Calculated properties

1. SiOCH model surface of methylated a-SiO<sub>2</sub> (2.8 Si-CH<sub>3</sub>/nm², 1.4 OH/nm²), reaction Ru(tmm)(CO)3 → Ru(tmm)(CO)2* + CO (Ru(tmm)(CO)3 = tricarbonyl(trimethylenemethane)ruthenium) at a full inhibitor layer of 1,3-diisopropylimidazol-2-ylidene (bound by IiPr + H* → C9H17N2*; 0.7 per nm²), cell footprint 1.45 nm²: HSE06-D3(BJ)//r²SCAN+rVV10 (remark: not checked against measurements; from a constrained structure, not a true saddle; one patch of a glass that a learned potential made; the slab may have a lower form) E<sub>TS</sub> relative to the separated reactants 2.19 eV, transition-state energy relative to the adsorbed state 2.82 eV, ΔE‡ shift of the TS level by the inhibitor (inhibited − uninhibited, best site on each) 1.04 eV
2. clean (0001) surface of ruthenium, reaction Ru(EtCp)2 → C14H17Ru* + H* (by C-H scission; Ru(EtCp)2 = bis(ethylcyclopentadienyl)ruthenium) at a full inhibitor layer of (3-aminopropyl)triethoxysilane (bound by APTES → SiC9H22NO3* + ½ H2; 1.3 per nm²), less one molecule per cell,, cell footprint 1.57 nm²: r²SCAN+rVV10 (remark: not checked against measurements) reaction energy from the separated reactants to the adsorbed products -2.28 eV